Computed values

Crystal	Space group	System	Method	Remark	Lowest plasmon energy for the most conductive or the average polarisation [eV]
NbSe4	P4/mcc	-	r2SCAN, for the best-conducting or the mean polarisation	-	1.17
Ca2GeSi	Amm2	-	r2SCAN, for the best-conducting or the mean polarisation	above a zero of ε1 at 0.89 eV that is too damped to count	13.12
CsBa5Ta4Nb2O18	Pmmm	wavelength: 633, thickness: 10	PBEsol, for the best-conducting or the mean polarisation	-	1.99
Mg7Ga3	P63mc	-	r2SCAN, for the best-conducting or the mean polarisation	-	12.32
Cs7B12H12	Pm-3	wavelength: 555, thickness: 200	r2SCAN, for the best-conducting or the mean polarisation	-	1.74
In3SnO6	Ibca	-	r2SCAN, for the best-conducting or the mean polarisation	-	1.80
TiRe5O18	P-3m1	-	r2SCAN, for the best-conducting or the mean polarisation	-	1.72
SrCaV2O6	Pmn21	wavelength: 633, thickness: 10	r2SCAN, for the best-conducting or the mean polarisation	-	1.36
Sc3O4	Fd-3m	-	r2SCAN, for the best-conducting or the mean polarisation	-	1.97
Dy2PS	R-3m	-	r2SCAN, for the best-conducting or the mean polarisation	-	1.87
Ti3Nb3W2O16	C2	-	r2SCAN, for the best-conducting or the mean polarisation	above a zero of ε1 at 1.32 eV that is too damped to count	3.49
ZrN	P63/mmc	wavelength: 800, thickness: 10	PBEsol, for the best-conducting or the mean polarisation	above a zero of ε1 at 2.56 eV that is too damped to count	13.75
Ba3La2Ge2Se4	R-3m	-	r2SCAN+rVV10, for the best-conducting or the mean polarisation	above a zero of ε1 at 1.34 eV that is too damped to count	11.54
MnPd4	I4/m	-	r2SCAN, for the best-conducting or the mean polarisation	-	7.92
K5Sr2O2	P4/mmm	wavelength: 633, thickness: 10	r2SCAN, for the best-conducting or the mean polarisation	-	2.96
CaLu3CO3	R3m	-	r2SCAN, for the best-conducting or the mean polarisation	above a zero of ε1 at 1.48 eV that is too damped to count	14.58